DFT results

## porous OSG (SiCOH) with CH3/Si = 2/3 (Si27C18O45H54 cell), one H2O molecule, at one cell's lowest site, centred 2.37 Å from the nearest atom of the undisturbed glass, closest contact H to O 2.02 Å
PBE0-D3(BJ) on r2SCAN+rVV10 geometries results
remark: not checked against measurements; the glass is a bond-switching model
energy of solution from the gas phase (negative if energetically favourable): -0.44 eV

## OSG (SiCOH) with a Si-CH2-Si to Si-O-Si ratio of 1:3 (Si32C16O48H32 cell), one Kr atom, at one cell's lowest site, centred 2.96 Å from the nearest atom of the undisturbed glass, closest contact Kr to H 3.00 Å
PBE0-D3(BJ) on r2SCAN+rVV10 geometries results
remark: not checked against measurements; the glass is a bond-switching model
energy of solution from the gas phase (negative if energetically favourable): -0.29 eV

## densified amorphous SiO2, one CO molecule, at one cell's lowest site, centred 2.42 Å from the nearest atom of the undisturbed glass, closest contact C to O 2.60 Å
r2SCAN on r2SCAN+rVV10 geometries results
remark: not checked against measurements; the glass is a bond-switching model
energy of solution from the gas phase (negative if energetically favourable): 0.52 eV

## amorphous hydrogenated silicon carbide (a-SiC:H) containing 42 at.% hydrogen (Si40C44H60 model), one triplet O2 molecule, at one cell's lowest site, centred 2.07 Å from the nearest atom of the undisturbed glass, closest contact O to H 1.97 Å
r2SCAN on r2SCAN+rVV10 geometries results
remark: not checked against measurements; the glass is a bond-switching model; the search can miss sites where the gas takes an electron or reacts
energy of solution from the gas phase (negative if energetically favourable): 0.37 eV

## MoC (No. 187), Co_{C}
PBEsol on r2SCAN geometries results
remark: not checked against measurements
E_sol(Co), μ_Co = E_bulk(Co), μ_C = E(diamond): 4.92 eV

## TiC (No. 225), Ru_{Ti}
RPBE on r2SCAN geometries results
remark: not checked against measurements
defect formation energy of dissolved Ru, chemical potentials fixed by bulk Ru and bulk Ti: 3.09 eV

## organosilicate glass (SiCOH) with one methyl group to each Si (modelled as Si22C22O33H66), one N2 molecule, at one cell's lowest site, centred 1.13 Å from the nearest atom of the undisturbed glass, closest contact N to H 2.70 Å
r2SCAN+rVV10 results
remark: not checked against measurements; the glass is a bond-switching model
energy of solution from the gas phase (negative if energetically favourable): -0.21 eV
ZPE term in the dissolution energy: 0.03 eV

## CuAl2 (No. 140), Mg_{Al}
RPBE on r2SCAN geometries results
remark: not checked against measurements
defect formation energy of dissolved Mg, chemical potentials fixed by bulk Mg and bulk Al: 0.16 eV

## In-atom interstitial in amorphous SiCN:H film material with hydrogen concentration of 39 at.%, charge +2, Fermi level at mid-gap, mean over cells' lowest sites
r²SCAN results
remark: not checked against measurements; the glass is a bond-switching model; charge or spin leaves the guest in some cells; the glass settled further in some cells
formation energy in the In-rich limit (bulk In reference): 4.03 eV
solution energy relative to a free indium atom: 1.63 eV

## Os (P63/mmc), H trapped at a vacancy, H next to 3 Os, including the vacancy's formation, H taken from H2 gas
PBEsol on rescaled r2SCAN geometries results
remark: not checked against measurements
heat of solution without zero-point correction: 3.32 eV
solution energy including r2SCAN zero-point energy: 3.37 eV

## Ti2AlN (No. 194), W_{i}
optB86b-vdW on r2SCAN geometries results
remark: not checked against measurements; a lower, disordered structure isn't counted
W defect formation energy (reference: elemental bulk W): 3.71 eV

## borophosphosilicate glass (BPSG) with 3 B and 2 P atoms per 14 Si atoms (Si28B6P4O75 cell), one N2 molecule, at one cell's lowest site, centred 2.82 Å from the nearest atom of the undisturbed glass, closest contact N to O 2.91 Å
r2SCAN on r2SCAN+rVV10 geometries results
remark: not checked against measurements; the glass is a bond-switching model
energy of solution from the gas phase (negative if energetically favourable): 0.05 eV

## Rh (No. 225), Cl bound to a monovacancy, Cl next to 12 Rh, including the vacancy's formation, Cl taken from Cl2 gas
RPBE on rescaled r2SCAN geometries results
remark: not checked against measurements
heat of solution without zero-point correction: 3.04 eV
solution energy including r2SCAN zero-point energy: 3.05 eV

## additional lanthanum atom in the amorphous Ti37Al27C36 matrix, relaxed from the largest voids, mean over sites
r²SCAN results
remark: not checked against measurements; a learned potential made the glass
formation energy in the La-rich limit (bulk La reference): 0.35 eV

## an extra K atom in amorphous Ti42C17N41, relaxed from the largest voids, mean over sites
r²SCAN results
remark: not checked against measurements; a learned potential made the glass
formation energy in the K-rich limit (bulk K reference): 0.97 eV

## V2AlC (No. 194), Co_{Al}
r²SCAN results
remark: not checked against measurements
defect formation energy of dissolved Co, chemical potentials fixed by bulk Co and bulk Al: 1.08 eV

## TiTaN2 (I41/amd), interstitial Al, an ordered alloy
r²SCAN results
remark: not checked against measurements
Al defect formation energy (reference: elemental bulk Al): 7.63 eV

## NiAl (No. 221), Ru_{Al}
PBEsol on r2SCAN geometries results
remark: not checked against measurements
defect formation energy of dissolved Ru, chemical potentials fixed by bulk Ru and bulk Al: 2.16 eV

## Co (No. 194), B_{i}, ferromagnetic, most stable site, B next to 6 Co, B taken from B2H6 with release of H2
RPBE results
remark: this method missed its lab check on heats of solution
heat of solution without zero-point correction: 0.72 eV
solution energy E_sol including zero-point energy: 0.42 eV